At the r²SCAN level, Sc$_2$InAlN$_4$ (Cmmm) shows a hole mass (harmonic mean over directions) of 0.348 m_e.

At the r2SCAN+D4 level, Ag2SiSe3 (Cmc21) shows a volume of 24 Å³/atom.

At the HSE06 level, InAl$_3$N$_2$As$_2$ (P3m1) shows an elastic Debye temperature of 407.0 K.

At the HSE06 level, YSc$_2$GaC (P4/mmm) shows a density of states within about 0.2 eV of the Fermi level of 0.092 states/eV per atom.